We ran MACE-MPA-0 (machine-learned potential) on MoSnPtTe<sub>6</sub> (Cm, #8) and found that its minimum optical phonon frequency ω<sub>min</sub> at the Γ point (imaginary modes negative) is 36.11 cm-1.

We ran SevenNet-l3i5 (machine-learned potential) on Ba<sub>2</sub>CdSb<sub>2</sub> (Cmc2<sub>1</sub>, #36) and found that its minimum optical phonon frequency ω<sub>min</sub> at the Γ point (imaginary modes negative) is 32.64 cm-1.

We ran HISS on ZrFeSi (P4/nmm, #129) and found that its minimum optical phonon frequency ω<sub>min</sub> at the Γ point (imaginary modes negative) is 137.7 cm-1.

When Sn<sub>7</sub>SSe<sub>5</sub>Te (R3m, #160) is calculated with PET-OMAD-S (machine-learned potential), the minimum optical phonon frequency ω<sub>min</sub> at the Γ point (imaginary modes negative) is 20.23 cm-1.

When Nb<sub>4</sub>AlGeC<sub>2</sub> (P-6m2, #187) is calculated with HSE, the minimum optical phonon frequency ω<sub>min</sub> at the Γ point (imaginary modes negative) is 95.09 cm-1.

We ran GGA-PBEsol on Mg<sub>2</sub>PbCl<sub>6</sub> (P-31m, #162) and found that its minimum optical phonon frequency ω<sub>min</sub> at the Γ point (imaginary modes negative) is 46.70 cm-1.

We ran EAM (force field) on Co<sub>4</sub>Cu<sub>3</sub> (I4/mmm, #139) and found that its minimum optical phonon frequency ω<sub>min</sub> at the Γ point (imaginary modes negative) is 77.62 cm-1.

We ran PET-OMat-S (machine-learned potential) on Ba2InAl (R3m) and found that its minimum optical phonon frequency ω<sub>min</sub> at the Γ point (imaginary modes negative) is 27.40 cm-1.

We ran LDA on Cd<sub>2</sub>TeCl<sub>2</sub> (P-3m1, #164) and found that its minimum optical phonon frequency ω<sub>min</sub> at the Γ point (imaginary modes negative) is 70.45 cm-1.

When FeGaAl (I4mm, #107) is calculated with GGA-PBEsol, the minimum optical phonon frequency ω<sub>min</sub> at the Γ point (imaginary modes negative) is 216.1 cm-1.

When Ca3Sc4O9 (R3) is calculated with SevenNet-0+D3(BJ) (machine-learned potential), the minimum optical phonon frequency ω<sub>min</sub> at the Γ point (imaginary modes negative) is 125.0 cm-1.

We ran SevenNet-0+D3(BJ) (machine-learned potential) on NaLaHf<sub>2</sub>O<sub>6</sub> (R3, #146) and found that its minimum optical phonon frequency ω<sub>min</sub> at the Γ point (imaginary modes negative) is 31.32 cm-1.

When NbV<sub>3</sub> (P4/nmm, #129) is calculated with GGA-PBEsol, the minimum optical phonon frequency ω<sub>min</sub> at the Γ point (imaginary modes negative) is 29.93 cm-1.

When C<sub>18</sub>H<sub>8</sub>N<sub>4</sub>O<sub>2</sub> (C2/m, #12) (pressurized to 1 GPa) is calculated with r2SCAN+D3(BJ), the minimum optical phonon frequency ω<sub>min</sub> at the Γ point (imaginary modes negative) is 61.36 cm-1.

We ran SevenNet-l3i5 (machine-learned potential) on Ag<sub>2</sub>ScAlO<sub>4</sub> (R-3m, #166) and found that its minimum optical phonon frequency ω<sub>min</sub> at the Γ point (imaginary modes negative) is 21.33 cm-1.

We ran MACE-MPA-0 (machine-learned potential) on Ca<sub>5</sub>BiPO<sub>2</sub> (Cm, #8) and found that its minimum optical phonon frequency ω<sub>min</sub> at the Γ point (imaginary modes negative) is 65.50 cm-1.

We ran GGA-PBEsol on Ti<sub>6</sub>NiBi<sub>2</sub> (P-62m, #189) and found that its minimum optical phonon frequency ω<sub>min</sub> at the Γ point (imaginary modes negative) is 80.13 cm-1.

We ran GGA-PBEsol on Ca<sub>3</sub>Ta<sub>2</sub>O<sub>3</sub>Te<sub>4</sub> (P6<sub>3</sub>, #173) and found that its minimum optical phonon frequency ω<sub>min</sub> at the Γ point (imaginary modes negative) is -82.65 cm-1.

When V<sub>2</sub>CoAl (Immm, #71) is calculated with PET-OMat-S (machine-learned potential), the minimum optical phonon frequency ω<sub>min</sub> at the Γ point (imaginary modes negative) is 185.1 cm-1.

We ran r²SCAN on Y<sub>3</sub>AuIn<sub>5</sub> (P-62m, #189) and found that its minimum optical phonon frequency ω<sub>min</sub> at the Γ point (imaginary modes negative) is 59.69 cm-1.

We ran GGA-PBEsol on B<sub>4</sub>P<sub>3</sub>As (Amm2, #38) and found that its minimum optical phonon frequency ω<sub>min</sub> at the Γ point (imaginary modes negative) is 168.8 cm-1.

We ran SevenNet-0 (machine-learned potential) on Sr<sub>2</sub>ZrTaO<sub>6</sub> (I4/m, #87) and found that its minimum optical phonon frequency ω<sub>min</sub> at the Γ point (imaginary modes negative) is -38.64 cm-1.

We ran MACE-MPA-0 (machine-learned potential) on CsCa<sub>2</sub>BiO<sub>5</sub> (Immm, #71) and found that its minimum optical phonon frequency ω<sub>min</sub> at the Γ point (imaginary modes negative) is 66.79 cm-1.

We ran MACE-MPA-0 (machine-learned potential) on BaMg<sub>5</sub>Au<sub>2</sub> (Immm, #71) and found that its minimum optical phonon frequency ω<sub>min</sub> at the Γ point (imaginary modes negative) is 55.07 cm-1.